O2 as a molecular interstitial in an amorphous InGaZnO4 model obtained by cooling at 270 K ps⁻¹, cavity-adjacent position occupied in the 0 charge state by spin-triplet O2, both O atoms uncoordinated by metal; r²SCAN (remark: a learned potential made the glass; not checked against measurements, and a related check on crystals missed; one site in one model); effective two-electron correlation energy (U_eff) 0.56 eV
formation of the AlF⁺/Cl⁻ ion pair in electron collisions with free AlFCl molecules; PBE0-D3(BJ)//ωB97X-D3(BJ) (remark: not checked against measurements); thermodynamic energy threshold E_thr at 0 K 9.07 eV
hydroxylated α-Al2O3(0001) slab carrying 15.3 bridging OH groups per square nanometer of surface, surface O atom (bonded to H and 2 Al, and to Ir of the adsorbate; donating 2 H bonds to O; level with the adsorbate-free surface's top heavy atom; one of 2 alike) beside the adsorbed product of the step O-H* + Ir(acac)3 → O-Ir(acac)2* + Hacac, adsorbed at a surface density of 0.73 × 10¹⁴ per cm²; r2SCAN+rVV10 (remark: the product may have lower forms); internuclear distance of the oxygen-hydrogen bond 0.98 Å; length of the shortest oxygen–aluminum bond 1.87 Å; longest O-Al bond distance 2.01 Å; O–Ir bond length to the adsorbate 2.07 Å; shortest H···O distance as hydrogen-bond donor 2.15 Å
Ni5Ge3 [C2/c, monoclinic], structure relaxed with r2SCAN, axes chosen so that a > b > c; r2SCAN with spin–orbit coupling + Boltzmann transport with a constant mean free path (remark: the same calculation in r2SCAN missed its lab check); single-band carrier concentration at 295 K from the absolute value of the mean RH 10.8 ×10²² cm⁻³; carrier Hall mobility normalised to a mean free path of 1 nm at 295 K 0.411 cm2/V·s
grain-boundary Mn in fcc Cu (Σ19 symmetric tilt, (331) plane, [1-10] axis), 1.11 nm² per solute atom; RPBE (remark: only its sign in r2SCAN was checked against measurements); Rice-Wang ΔW_sep per solute, most favorable free-surface site on either side of the fracture (< 0 embrittling) 0.19 eV
rock salt MgO, C_O defect, charge +3, spin 1/2, about Cs symmetry, nucleus: Mg with 5 O at 1.96 to 2.15 Å and 1 C at 2.19 Å, 2.19 Å from the atom with the most spin, mean of 2 alike; r2SCAN on HSE06 geometries (remark: this charge is never the stable one); atomic spin population (Voronoi partitioning) 0.011 electrons
Mg2Ni3P [R-3m], averaged over orientations, single crystal with fully diffuse surfaces; PBEsol + a Boltzmann size-effect model (remark: not checked against measurements; its bulk resistivity comes from a calculation that missed its lab check); 295 K resistivity of a 5 nm-thick film 32.9 micro-ohm cm; 295 K resistivity of a 10 nm-thick film 26.0 micro-ohm cm; 295 K resistivity of a 20 nm-thick film 22.5 micro-ohm cm; 295 K resistivity of a 50 nm-thick film 20.4 micro-ohm cm
TiN(111), with a full layer of NH in the places of the next N, reaction N-H* + MoO2Cl2 → N-MoO2Cl* + HCl (first ligand exchange), cell cross-section 0.93 nm² parallel to the surface; transition-state theory on r2SCAN+rVV10 (remark: this method missed its lab check on barriers; a lower path may exist; other bonds change too; the path was followed in a higher electronic state); log10(rate/s⁻¹) per free site from the gas at 1 Torr, 300 °C -0.1; log10(rate/s⁻¹) per free site from the gas at 1 Torr, 400 °C 0.0; log10 k_ads→TS (k in s⁻¹) at 100 °C -3.7; log10 k_ads→TS (k in s⁻¹) at 200 °C -0.5; log10 k_ads→TS (k in s⁻¹) at 300 °C 1.6; log10 k_ads→TS (k in s⁻¹) at 400 °C 3.0
AlRu [Pm-3m, cubic], pure shear stress on the (110) plane in the [1-11] direction; r²SCAN (remark: past the first instability in r2SCAN); strain energy at 21% shear strain 175.6 meV per atom; strain energy at 24.5% shear strain 230.1 meV per atom; strain energy at 28% shear strain 285.8 meV per atom
alpha-quartz SiO2 [P3221, trigonal], N_O-C_O, charge +1, atom: C with 1 N at 1.33 Å and 2 Si at 1.94 to 1.96 Å, part of the defect; r2SCAN ΔSCF (remark: such values missed their lab check); initial-state C 1s binding-energy shift with respect to the C_Si defect with charge 0 -3.35 eV
bare W(110) surface, ordered monolayer of the alcohol C12H26O (R-OH → RO* + ½ H2, R = dodecyl), surface density 4.04 molecules per nm², 2 in each cell; BEEF-vdW on rev-vdW-DF2 geometries (remark: this kind of calculation missed its lab check; such changes were mostly too negative); work-function modification Δϕ due to the coating -2.25 eV
the gas-phase dissociative ionization e⁻ + InCl3(OH2) → InCl2(OH2)⁺ + Cl + 2 e⁻; r2SCAN-D4//ωB97X-D3(BJ) (remark: not checked against measurements); thermodynamic energy threshold E_thr at 0 K 11.15 eV
short-circuited Re(0001)/wurtzite AlN(0001)/Re(0001) capacitor, 8 cation planes thick, hcp Re strained to fit the film, abrupt single-domain model; TASK on r2SCAN+rVV10 geometries (remark: not checked against measurements); out-of-plane electric field Ez inside the film (negative if antiparallel to P) 1.3 MV/cm
monoclinic HfO2 [P21/c], Si on Hf's site next to a vacancy of Hf, charge -3, spin 1/2, about C1 symmetry, nucleus: Hf with 7 O at 2.03 to 2.23 Å, 2.11 Å from the atom with the most spin; PBEsol on HSE06 geometries; atomic spin population (Voronoi partitioning) -0.014 electrons
an O vacancy with added SH near the interface of amorphous SiO2 on amorphous InGaZnO4 (model 2), 0.5 Å into the amorphous InGaZnO4 from interface 1; HSE (remark: one site in one model; includes a wider rearrangement of the stack; a lower structure may be missing; the passivant doesn't stay bonded at the defect; not checked against measurements); passivation reaction energy (negative if exothermic) exchanging atoms with orthorhombic S8 and H2 molecules (Fermi level at mid-gap of amorphous InGaZnO4) -1.34 eV; DFT reaction energy of H2S passivation with 1/2 H2 by-product, EF at mid-gap in amorphous InGaZnO4 (negative values exothermic) -0.91 eV
alpha-Ga2O3 [R-3c], interstitial W; r²SCAN; nearest-neighbour W–O distance, charge state +6 1.81 Å; nearest-neighbour W–O distance, charge state +5 1.83 Å; nearest-neighbour W–O distance, charge state +4 1.86 Å; nearest-neighbour W–O distance, charge state +3 2.01 Å; nearest-neighbour W–O distance, charge state +2 2.10 Å
gaseous NiF, name: nickel monofluoride; ωB97M-V//ωB97X-D3(BJ) (remark: not checked against measurements; not a one-electron transition, so may not be a spectrum's first strong band); VEA 1.27 eV
rutile-type TiO2 with 2 substitutional Al on the Ti sublattice and 1 vacancy on the O sublattice per 16-formula-unit cell, lowest-energy configuration found, (101) film under -2% biaxial strain, space group P1, ideal rutile axes, single domain, 0 K, constant strain; DFT-LDA (remark: the same calculation in r2SCAN+rVV10 missed its lab check; the rutile cell can't hold a distortion that may lower it; functionals disagree over twofold along one direction; for one orientation of the dopants; the cell is polar, so this may be a frozen ferroelectric's response; undoped rutile TiO2 comes out much too soft); mean static dielectric constant ε0 120; out-of-plane static dielectric constant 205; εs along a 69.5; static permittivity in the b direction 64.7; static permittivity parallel to the c axis 226
reaction HCl* → Cl* + H* on Ni/Si-terminated NiSi(010) (axes b < a < c); rev-vdW-DF2 (remark: not checked against measurements); ΔEr (each adsorbed species calculated separately) -1.55 eV
SiCl4 adsorbed on Si/Ti-terminated C54-TiSi2(131) (axes a < b < c); detailed balance with unit sticking on rev-vdW-DF2 (remark: this method missed its lab check on binding energies); log10(k_des/s⁻¹) at 200 °C 7.9; log10(k_des/s⁻¹) at 300 °C 9.2; log10(k_des/s⁻¹) at 400 °C 10.1
c-Si, Ta_i defect, net spin moment: 2 μB for charge +1, 1 μB for charge 0; r²SCAN (remark: the spin is unsure; from an extrapolated curve; such barriers missed their lab check, and real ones can be far lower); classical thermal barrier for electron capture from the 1D configuration-coordinate model, starting charge state +1 0.53 eV; classical hole-capture energy barrier from the crossing of the configuration-coordinate curves, initial charge 0 0.33 eV
F⁻ production by DEA to gas-phase TiF3 with TiF2 as the neutral fragment; B2GP-PLYP-D3(BJ)//ωB97X-D3(BJ) (remark: not checked against measurements); thermodynamic energy threshold E_thr at 0 K 2.96 eV
wurtzite GaN with Y on 8.33% of the cation sites, (0001) film at 0% biaxial strain, one quasi-random Ga44Y4N48 cell, uniform polarization reversal through the layered hexagonal structure; DFT-LDA; spontaneous polarisation along c, taken as half the switched charge 129.5 μC cm⁻²
β-Si3N4 [P63/m], Si on N's site next to interstitial H, charge -1, spin 1/2, on the N site with 3 Si at a mean 1.74 Å, about C1 symmetry, nucleus: Si with 3 N at 1.77 to 1.78 Å and 1 Si at 2.22 Å, 2.22 Å from the atom with the most spin; DD-PBE0 on HSE06 geometries (remark: this charge is never the stable one); atomic spin population (Voronoi partitioning) 0.205 electrons
diamond-cubic Ge, F_Ge defect, under the most favourable growth conditions for the dopant, Δμ_F = -3.29 eV and Δμ_Ge = 0 eV relative to the elemental phases; r2SCAN with HSE06 band edges (remark: an unsure finite-size correction; not checked against measurements); defect formation energy at the valence band maximum (q = +1) 3.04 eV; defect formation energy at the valence band maximum (q = 0) 3.02 eV; defect formation energy at the valence band maximum (q = -3) 4.63 eV; formation energy (EF = Eg/2) 3.02 eV
aqueous cleavage of the Si-O bond of Si(OH)3-OGe(OH)3 (a cluster model of SiGe's oxide) by water (helped by H3PO4), 3 additional explicit water molecules, 1 M etchant, associative mechanism; LC-ωPBE-D3(BJ)/SMD//B3LYP-D4 (remark: this method missed its lab check; in ωB97M-V/SMD it lies below a neighboring minimum, so is no barrier from that side); G_rel of the 1st TS (forming Si–O bond, 25 °C, zero at separated reactants) 63.4 kJ/mol
Ni4Sc3Si4 [Immm, orthorhombic], r²SCAN geometry, a < b < c setting; HSE06 + Boltzmann transport with a constant mean free path (remark: the same calculation in r2SCAN missed its lab check; a component's sign depends on the scattering that is assumed); low-field Hall coefficient R0 for H ∥ a at T = 295 K 4.84 ×10⁻¹⁰ m³/C; low-field ordinary Hall constant at 295 K for a field applied along the b direction (positive if hole-like) 4.10 ×10⁻¹⁰ m³/C; initial slope dρ_H/dB of the ordinary Hall resistivity at 295 K for B ∥ c (negative if electron-like) -0.159 ×10⁻¹⁰ m³/C; directionally averaged low-field Hall coefficient R0 at T = 295 K 2.93 ×10⁻¹⁰ m³/C
wurtzite GaN [P63mc, hexagonal], Vac_N defect, net spin moment: 1 μB for charge +2, 0 μB for charge +1; HSE (remark: one charge is never the lowest (negative U); from an extrapolated curve; such barriers missed their lab check, and real ones can be far lower); classical thermal barrier for electron capture from the 1D configuration-coordinate model, starting charge state +2 1.00 eV
C on Si's site near the interface of nitrided SiO2 on 4H-SiC(11-20), 3.7 Å inside the 4H-SiC as measured from interface 2, site with 4 bonds to C; HSE (remark: one site in one model); M_tot (spin) for charge state -2 0.00 μ_B; shortest bond length of the C atom, to C, charge state -2 1.58 Å; IAO-based partial atomic charge on C at total charge -2 -0.26 e
(001)-oriented polar orthorhombic Hf0.5Zr0.5O2 (space group Pca2_1) between short-circuited (110)-oriented tungsten electrodes, 8 cation layers thick, ordered alloy under -2% biaxial strain, bcc W strained to match the film, abrupt interfaces, single domain, polarization relative to cubic fluorite; TASK on r2SCAN+rVV10 geometries (remark: not checked against measurements); out-of-plane electric field Ez inside the film (negative if antiparallel to P) 1.5 MV/cm
vacuum-separated Hf0.5Zr0.5O2 (001) slab containing 6 cation planes and constructed from the nonpolar orthorhombic structure (space group Pbcn), cations ordered in alternating Hf and Zr planes, 2 H2O added to each face of the 28 Å² surface cell, Miller indices for a 5.0 × 5.7 × 5.2 Å cell; r2SCAN+rVV10 (remark: not checked against measurements); bond length averaged over cation layer 1 as counted from each of the two surfaces 2.090 Å; bond length averaged over cation layer 2 as counted from each of the two surfaces 2.091 Å; bond length averaged over cation layer 3 as counted from each of the two surfaces 2.089 Å
bixbyite In2O3, O_i-H_i, charge -1, C3 symmetry, atom: the defect's H, with 1 O as neighbours; r²SCAN; H···O distance to the nearest acceptor that the O–H bond points toward 2.35 Å; O···O distance to the nearest acceptor that the O–H bond points toward 2.94 Å; O-H···O angle to the nearest acceptor that the O-H bond points toward 120 deg